Compound  Symmetry  Theory  Remark  net magnetization [μB/atom]
Hf3ZrN2  C2/m  r²SCAN  -  0.00
NaAlPH  P6_3mc  r2SCAN+rVV10  -  0.00
SrLaZnRuO6  F-43m  r²SCAN  -  0.00
Th6IrSn2  P-62m  r²SCAN  -  0.00
Mg2Ga  P-62c  r²SCAN  -  0.00
Zr6MnZn5  Immm  r²SCAN  -  0.00
MgZnTe2  P-4m2  r²SCAN  -  0.00
Sr3Fe2MoO9  P-3c1  r2SCAN+U  -  0.00
TmTa3C4  Cmmm  r²SCAN  4f moments left out  0.00
TlLaS2  R-3m  r2SCAN+rVV10  -  0.00
V2Mn3Al  Cmmm  r²SCAN  -  0.67
Ti4CoAg  P4/mmm  r²SCAN  the magnetic order is undecided  0.09